Computed values

crystal	space group	case	method	average DOS within approximately ±0.4 eV of the Fermi level [states/eV per atom]
TiW7 intermetallic	Im-3m	-	r2SCAN+SOC	0.418
lanthanum palladium copper arsenide La2PdCu3As4	C222	lithium replacing copper (4-fold site), sublattice concentration 1/9	r2SCAN+SOC	0.291
strontium scandium iridium germanide Sr2ScIr4Ge3	P-4m2	neutral scandium on the iridium site (site 1 of 3), supercell size: 30 atoms	HSE06	0.373
hafnium niobium nickel silicide HfNbNiSi2	C2/m	neutral missing hafnium atom, supercell size: 30 atoms	r²SCAN	0.473